{"formula": "BaHfS3", "sg": "Cmcm", "case": "neutral Ba vacancy, 30-atom cell, from the pure elements", "xc": "MACE-MPA-0 (machine-learned potential)", "E_form [eV]": 5.26}
{"formula": "Ga8PAs4Sb3", "sg": "#8", "case": "neutral vacant gallium site (site 5 of 8), supercell of 32 atoms", "xc": "r²SCAN", "mean outward displacement of first-shell atoms from the defect site [Å]": -0.209, "maximum atomic displacement in the host lattice [Å]": 0.358}